Calculated properties

SevenNet-l3i5 (machine-learned potential) predicts that MgCdAl4O8 (F-43m, #216) has a lowest ω_opt(Γ) (< 0 if imaginary) of 156.7 cm-1.